First-principles data

non-crystalline InGaZnO4, O atom (bonded to 2 In, 1 Ga and 1 Zn; 3.58 Å from the defect) at an O vacancy (charge 0; the missing O was bonded to 1 In, 1 Ga and 1 Zn; nearest metals In at 1.8 Å, Zn at 1.9 Å, Ga at 2.3 Å, In at 2.9 Å and In at 3.5 Å); HSE06 on r2SCAN geometries (remark: such values missed their lab check; a learned potential made the glass); quadrupole coupling C_Q of ¹⁷O: -2.32 MHz
the gas-phase ion-pair formation e⁻ + HfMeCl2 → HfMeCl⁺ + Cl⁻ + e⁻; ωB97M-V//ωB97X-D3(BJ) (remark: not checked against measurements); thermochemical threshold energy at 0 K: 8.63 eV
aq. H2O2 oxidation of GaCl2(H2O)-SbH2 (Ga-Sb bond, GaSb cluster model), 3 more waters included explicitly, 1 mol dm⁻³ etchant, oxidation proceeds stepwise; PBE0-D3(BJ)/SMD//B3LYP-D4 (remark: this method missed its lab check; includes the metal's uptake of water; the metal may hold too few waters); Gibbs energy of the reactant complex relative to the separated reactants (25 °C): 1.3 kJ/mol; Gibbs energy of the first transition state relative to the separated reactants (Sb-O forms, O-O breaks and 4 H transfers, 25 °C): 81.6 kJ/mol; Gibbs energy of the intermediate relative to the separated reactants (with the bond whole and no new group other than water on the metal after the oxidant has split, 25 °C): -262.0 kJ/mol; Gibbs energy of the second transition state relative to the separated reactants (Ga-O forms and Ga-Sb breaks, 25 °C): -247.6 kJ/mol; Gibbs energy of the product complex relative to the separated reactants (25 °C): -331.0 kJ/mol
amorphous gallium zinc oxide with an atomic Ga:Zn ratio of 1:1, H atom (neighbours Ga at 1.70 Å (which has 3 O), Ga at 1.75 Å (2 O); nearest O at 2.72 and 2.80 Å) at an O vacancy holding one H (charge 0; as H on metal; the missing O was bonded to 2 Ga and 1 Zn; nearest metals Ga at 1.6 Å, Ga at 1.9 Å, Zn at 2.5 Å, Zn at 3.0 Å and Zn at 3.3 Å); LAK on r2SCAN geometries (remark: not checked against measurements; a learned potential made the glass; this form is never the stable one in HSE06); isotropic ¹H hyperfine coupling: 108 MHz; principal ¹H hyperfine value (smallest in size): 101 MHz; principal ¹H hyperfine value (middle in size): 103 MHz; principal ¹H hyperfine value (largest in size): 121 MHz